Calculated properties

crystal; system; method; remark; result
gaseous Sn(NHMe)(NEtMe); name: (ethylmethylamido)(methylamido)tin; G0W0@ωB97X-D3(BJ)//ωB97X-D3(BJ); not checked against measurements; "binding energy of occupied level 8 (counted from the highest, with levels of like energy grouped) 13.8 eV; binding energy of occupied level 9 (counted from the highest, with levels of like energy grouped) 14.4 eV; binding energy of occupied level 10 (counted from the highest, with levels of like energy grouped) 14.6 eV; binding energy of occupied level 11 (counted from the highest, with levels of like energy grouped) 15.4 eV; binding energy of occupied level 12 (counted from the highest, with levels of like energy grouped) 16.1 eV; binding energy of occupied level 13 (counted from the highest, with levels of like energy grouped) 16.4 eV"
OH-terminated α-cristobalite SiO2(101) with 4.9 OH nm⁻² as single silanols; "reaction O-GeI3* + H → O-GeI2* + HI (ligand's removal by a hydrogen atom; following O-H* + GeI4 → O-GeI3* + HI; the grafted Ge is bonded to one O of the surface), A_cell = 1.63 nm²"; r2SCAN+rVV10; -; "highest occupied level of the slab (before the step, relative to vacuum) -7.14 eV; lowest unoccupied level of the slab (before the step, relative to vacuum) -4.02 eV; highest occupied level of the slab (after the step, with any gaseous product gone, relative to vacuum) -6.40 eV; lowest unoccupied level of the slab (after the step, with any gaseous product gone, relative to vacuum) -5.23 eV"